Simulation summary

## Sc2IrGa6 [Cmmm]
r²SCAN results
number of electrons in occupied 4p states per Ga atom: 2.2
occupied Ga 4p band center relative to the Fermi level: -3.77 eV

## YRh4In6 [I-42m]
r²SCAN results
number of electrons in occupied 4d states per Y atom: 1.9
occupied Y 4d band center relative to the Fermi level: -2.15 eV
number of electrons in occupied 4d states per Rh atom: 8.5
occupied Rh 4d band center relative to the Fermi level: -2.07 eV
number of electrons in occupied 5s states per In atom: 1.2
occupied In 5s band center relative to the Fermi level: -5.40 eV

## Na3GaS3 [P2_1/c]
r²SCAN results
number of electrons in occupied 4s states per Ga atom: 0.9
occupied Ga 4s band centre relative to the VBM: -7.06 eV
number of electrons in occupied 4p states per Ga atom: 1.8
number of electrons in occupied 3p states per S atom: 5.0
occupied S 3p band centre relative to the VBM: -1.22 eV

## Rh2InP [Pmmn]
r²SCAN results
number of electrons in occupied 4d states per Rh atom: 8.2
occupied Rh 4d band center relative to the Fermi level: -3.22 eV
number of electrons in occupied 5s states per In atom: 1.2
occupied In 5s band center relative to the Fermi level: -5.83 eV
number of electrons in occupied 5p states per In atom: 1.9
occupied In 5p band center relative to the Fermi level: -3.34 eV

## C15H7NO3S [P-1]
r2SCAN+rVV10 results
number of electrons in occupied 2p states per C atom: 2.7
occupied C 2p band centre relative to the VBM: -5.02 eV
number of electrons in occupied 1s states per H atom: 0.7
occupied H 1s band centre relative to the VBM: -6.39 eV
number of electrons in occupied 2p states per O atom: 4.4
occupied O 2p band centre relative to the VBM: -3.73 eV

## CuTaS3 [P2_1/m]
r2SCAN+rVV10 results
number of electrons in occupied 3d states per Cu atom: 9.6
occupied Cu 3d band centre relative to the VBM: -2.47 eV
number of electrons in occupied 5d states per Ta atom: 3.7
number of electrons in occupied 3p states per S atom: 4.6
occupied S 3p band centre relative to the VBM: -3.35 eV

## SrPt2Zn2 [I4/mmm]
r²SCAN results
number of electrons in occupied 5d states per Pt atom: 9.4
occupied Pt 5d band center relative to the Fermi level: -3.35 eV
number of electrons in occupied 3d states per Zn atom: 10
occupied Zn 3d band center relative to the Fermi level: -7.56 eV

## Y2RuAl3 [P63/mmc]
r²SCAN results
number of electrons in occupied 4d states per Y atom: 2.1
occupied Y 4d band center relative to the Fermi level: -2.07 eV
number of electrons in occupied 4d states per Ru atom: 7.5
occupied Ru 4d band center relative to the Fermi level: -1.98 eV
number of electrons in occupied 3p states per Al atom: 2.3
occupied Al 3p band center relative to the Fermi level: -2.82 eV

## MgTiO(BO3) [Pmc2_1]
r2SCAN+U results
number of electrons in occupied 3d states per Ti atom: 2.1
occupied Ti 3d band centre relative to the VBM: -3.24 eV
number of electrons in occupied 2p states per B atom: 1.0
occupied B 2p band centre relative to the VBM: -7.19 eV
number of electrons in occupied 2p states per O atom: 5.1
occupied O 2p band centre relative to the VBM: -5.24 eV

## Pd7ZnBi2As2 [C2/m]
r²SCAN results
number of electrons in occupied 6p states per Bi atom: 3.0
occupied Bi 6p band center relative to the Fermi level: -3.07 eV
number of electrons in occupied 4s states per As atom: 1.7
occupied As 4s band center relative to the Fermi level: -11.38 eV
number of electrons in occupied 4p states per As atom: 3.4
occupied As 4p band center relative to the Fermi level: -3.77 eV

## Sr2MgSn8 [P4/mmm]
r²SCAN results
number of electrons in occupied 5s states per Sn atom: 1.7
occupied Sn 5s band center relative to the Fermi level: -6.91 eV
number of electrons in occupied 5p states per Sn atom: 2.7
occupied Sn 5p band center relative to the Fermi level: -2.57 eV

## Cs2KZrCl6 [Fm-3m]
r2SCAN+rVV10 results
number of electrons in occupied 5p states per Cs atom: 6.0
occupied Cs 5p band centre relative to the VBM: -10.14 eV
number of electrons in occupied 3p states per K atom: 5.8
occupied K 3p band centre relative to the VBM: -14.92 eV
number of electrons in occupied 4d states per Zr atom: 2.3
occupied Zr 4d band centre relative to the VBM: -4.11 eV